First-principles data

ZrMoRu2N2 [No. 99]
functional: LDA
density of states N(E) averaged over approximately E_F ± 0.2 eV: 0.768 states/eV per atom

copper dialuminide [No. 164], using the NiAl2 cell parameters
functional: GGA-PBE
density of states N(E) averaged over approximately E_F ± 0.2 eV: 0.257 states/eV per atom
average v_F: 9.387 10⁵ m/s